First-principles data

| Crystal | Symmetry | Method | Result |
|---|---|---|---|
| Hf2SiN | Immm, #71 | PET-OMat-S (machine-learned potential) | lowest optical phonon at the zone centre (negative if imaginary) -61.43 cm⁻¹ |
| Na5CuSbAs | R3m, #160 | r2SCAN+D3(BJ)+SOC | hole mass (harmonic mean over directions) 0.477 m_e |